formula & method & remark & calculated E$_{g}$,ins [eV] \\
\hline
a-Al$_{0.8}$Sm$_{0.2}$O$_{1.5}$/4H-SiC & dielectric-dependent PBE0 & a learned potential made the glass; 4f levels left out & 6.768 \\
a-Zr$_{0.6}$Ta$_{0.4}$O$_{2.2}$/GaP & dielectric-dependent PBE0 & a learned potential made the glass; this method failed its lab check & 5.487 \\
a-Be$_{0.8}$Al$_{0.2}$O$_{1.1}$/InGaAs$_{2}$ & dielectric-dependent PBE0 & a learned potential made the glass; this method failed its lab check & 8.001 \\
a-MgSiO$_{3}$/ML MoS$_{2}$ & dielectric-dependent PBE0 & a learned potential made the glass; this method failed its lab check & 7.860 \\
a-Zr$_{0.8}$Si$_{0.2}$O$_{2}$/Si & dielectric-dependent PBE0 & a learned potential made the glass; this method failed its lab check & 6.101 \\
a-Nb$_{0.7}$Zr$_{0.3}$O$_{2.01}$N$_{0.22}$/GaN & dielectric-dependent PBE0 & a learned potential made the glass & 4.305 \\
a-Zn$_{0.8}$Tm$_{0.2}$O$_{0.94}$N$_{0.1}$/GaN & dielectric-dependent PBE0 & a learned potential made the glass; 4f levels left out & 3.031 \\
a-Zr$_{0.6}$La$_{0.4}$O$_{1.8}$/Si & dielectric-dependent PBE0 & a learned potential made the glass; this method failed its lab check & 5.531 \\